DFT results

PBE+D3(BJ) gives trigonal Sn3TeSe5 (P3m1) (on the lattice of Pt3TeSe5) a DOS near E_F (about ±0.2 eV) of 0.291 states/eV per atom.

r2SCAN+rVV10 predicts that trigonal Ta2W3CN4 (P3m1) has a DOS near E_F (about ±0.2 eV) of 0.399 states/eV per atom.

LDA (VWN) gives tetragonal tungsten digermanide (I4/mmm) a DOS near E_F (about ±0.2 eV) of 0.288 states/eV per atom and a Fermi velocity averaged over the Fermi surface of 4.694 10⁵ m/s.

DFT (PBE) gives HfTi2IrSi4 (Pm) (-1.5% biaxial strain in the (001) plane) a DOS near E_F (about ±0.2 eV) of 0.493 states/eV per atom.

rev-vdW-DF2 predicts that hexagonal NbWS2Te2 (P-6m2) (-3.6% biaxial strain in the (0001) plane) has a DOS near E_F (about ±0.2 eV) of 0.568 states/eV per atom, an energy relative to the unstrained structure of 33.42 meV/atom and a mean in-plane stress (negative in compression) of -7.499 GPa.

DFT-LDA gives monoclinic AgAuNi4Sn4 (Pm) (+2.4% uniaxial strain along [010]) a DOS near E_F (about ±0.2 eV) of 0.366 states/eV per atom, an energy relative to the unstrained structure of 3.515 meV/atom and a tension-positive uniaxial stress of 2.881 GPa.

DFT (PBE) gives orthorhombic WMo (Cmme) (+0.75% biaxial strain in the (001) plane) a DOS near E_F (about ±0.2 eV) of 0.550 states/eV per atom, a Fermi velocity averaged over the Fermi surface of 7.395 10⁵ m/s, an energy relative to the unstrained structure of 2.700 meV/atom and a mean in-plane stress (negative in compression) of 3.421 GPa.

DFT (PBE) predicts that trigonal Fe3CoPtNi (P3m1) has a DOS near E_F (about ±0.2 eV) of 0.775 states/eV per atom, a spin polarisation near the Fermi level of -46.40 % and a largest single-site spin moment (m_max) of 2.690 μB.

DFT (PBEsol) predicts that rhombohedral CoAuIn2Al2 (R-3m) has a DOS near E_F (about ±0.2 eV) of 0.517 states/eV per atom.

DFT (PBE) gives Co2AgCu2 (R-3m) (+2.4% biaxial strain in the (0001) plane) a DOS near E_F (about ±0.2 eV) of 0.621 states/eV per atom, a spin polarisation near the Fermi level of -51.08 %, a largest single-site spin moment (m_max) of 1.718 μB, an energy relative to the unstrained structure of 12.67 meV/atom and a mean in-plane stress (negative in compression) of 6.240 GPa.

DFT (PBEsol) gives cubic AgTe (F-43m) a DOS near E_F (about ±0.2 eV) of 0.888 states/eV per atom and a Fermi velocity averaged over the Fermi surface of 5.491 10⁵ m/s.

DFT (PBE) gives monoclinic NaLiMn2S4 (Pm) (-4.5% biaxial strain in the (001) plane, other dimensions held) a DOS near E_F (about ±0.2 eV) of 0.405 states/eV per atom, a spin polarisation near the Fermi level of 99.99 %, a largest single-site spin moment (m_max) of 3.757 μB, an energy relative to the unstrained structure of 15.26 meV/atom and a mean in-plane stress (negative in compression) of -2.587 GPa.